Calculations on zinc bismuth oxide (Zn₂Bi₂O₇) (space group #12) (keeping the Zn₂V₂O₇ lattice) with HSE06 yield a theoretical smallest direct gap of 1.523 eV.